| crystal | symmetry | case | method | remark | result |
|---|---|---|---|---|---|
| H1 Pd3 Tl1 | #221 | substitutional germanium on the thallium site (Ge_Tl), site fraction 1/7 | r2SCAN meta-GGA | - | length of lattice vector a 4.077 Å; average distance from the impurity site to the 12 nearest atoms 2.819 Å; change in cell volume per atom -1.408 % |
| Mg5 O6 Zn1 | #155 | substitutional hydrogen on the oxygen site (H_O) (site 1 of 3), site fraction 1/24 | r2SCAN-L | - | computed max. energy gap near E_F 3.178 eV; computed energy gap between occupied and unoccupied states 0.000 eV |
| Al1 Ca1 F1 O4 Si1 | #15 | - | HSE06 hybrid DFT | - | elastic Debye temperature θ_D 737.1 K |
| NbPd2 | - | (010) film, about 10 Å thick, with Ag for the outermost Pd | HSE12 | - | near-Fermi-level density of states (DOS, window half-width ≈ 0.2 eV) 0.426 states/eV per atom |
| Ba1 Cu2 P2 | #67 | substitutional arsenic on the phosphorus site (As_P) (4-fold site), site fraction 1/12 | r2SCAN+SOC | doubtful: it includes the strain energy of another functional's geometry | substitutional energy -0.03 eV |
| Ge3 P1 S4 Y8 | #166 | neutral yttrium self-interstitial (Y_i), 32 atoms per supercell, pure elements as reference | DFT (PBEsol) | - | formation enthalpy 4.13 eV |
| I2 P1 Sb1 Sr4 | #10 | - | TM | - | formation energy per atom -1.50 eV/atom |
| Hg1 Mg1 P4 Si2 | #82 | - | r2SCAN meta-GGA | - | length of lattice vector a 5.674 Å; c lattice constant 10.43 Å; D_calc 4.005 g cm⁻³; mean nearest-neighbour distance 2.328 Å; average bond length from Si to its 4 closest atoms 2.255 Å |
| Co1 Ga1 Mn1 Nb1(110) surface | #216 | 8.3 Å thick | DFT (PBEsol) | - | mean nearest-neighbour distance 2.469 Å; slab thickness between the outermost nuclei 6.433 Å; min. internuclear distance 2.413 Å |
| Co5 Ru3 Si8 | #146 | substitutional platinum on the cobalt site (Pt_Co) (next to 7 Si), site fraction 1/10 | DFT-LDA | doubtful: it includes the strain energy of another functional's geometry | substitutional energy 0.41 eV |
| Ba1 Cu2 Ir8 Sb6 Sr3 | #42 | - | DFT (PBEsol) | - | cell volume per atom 20.7 Å³/atom |
| Ga1 La2 Ni2 | #65 | neutral nickel monovacancy (V_Ni), 30 atoms per supercell, pure elements as reference | r2SCAN+rVV10 | - | formation enthalpy 0.52 eV |
| Hf5 S5 Se3 Te2 | #8 | - | HSE06+D3 | - | cell volume per atom 25.3 Å³/atom |
| Al1 As8 In7 | #160 | neutral indium monovacancy (V_In) (site 5 of 7), supercell size: 48 atoms | HSE06 hybrid DFT | - | computed energy gap between occupied and unoccupied states 0.000 eV |
| Si1 Ta1 V1 | #189 | neutral silicon on the vanadium site (Si_V), 27 atoms per supercell, pure elements as reference | r2SCAN meta-GGA | - | formation enthalpy 1.84 eV |
| TaBSe | R-3m | - | rev-vdW-DF2 | - | near-Fermi-level density of states (DOS, window half-width ≈ 0.2 eV) 0.198 states/eV per atom |
| Bi1 C1 Ge1 Sc4 | #11 | neutral carbon monovacancy (V_C), 28 atoms per supercell, pure elements as reference | MS-B86bl | doubtful: it includes the strain energy of another functional's geometry | formation enthalpy 1.86 eV |
| rubidium calcium trifluoride(101) surface | #127 | 14.5 Å thick | r2SCAN meta-GGA | - | ionization potential (IP) 7.86 eV |
| Cd1 Mg2 O4 Zn1 | #123 | neutral cadmium monovacancy (V_Cd), 32 atoms per supercell, pure elements as reference | r2SCAN meta-GGA | - | formation enthalpy 3.99 eV |
| Al3 Co3 Ti2 | #99 | substitutional lead on the aluminum site (Pb_Al) (12-fold site), site fraction 1/12 | vdW-DF3-opt2 | - | near-Fermi-level density of states (DOS, window half-width ≈ 0.4 eV) 0.652 states/eV per atom |
| Pd3 Rh1 Sc4(110) surface | #123 | 11.3 Å thick | HSE06 hybrid DFT | doubtful: it includes the strain energy of another functional's geometry | γ_surf 1.27 J m-2 |
| Al2 Ga4 N3 P3 | #3 | neutral aluminum monovacancy (V_Al) (site 2 of 2), supercell size: 24 atoms | SOGGA | doubtful | net spin magnetic moment per cell 0.045 μB; maximum site-projected spin moment 0.006 μB |
| Cd2 Hg1 O3(11-20) surface | #166 | 5.1 Å thick | HSE06 hybrid DFT | - | computed E_g 1.79 eV |
| C2 Ge2 Sc3 Zr1 | #156 | substitutional hafnium on the zirconium site (Hf_Zr), site fraction 1/4 | r2SCAN meta-GGA | - | substitutional energy -0.06 eV |